We ran DFT-PBEsol on InGaAl2P4 (indium gallium aluminum phosphide) (space group Cm) and found that its E − E(Pm order, 62% unlike pairs) is -0.166 meV atom⁻¹.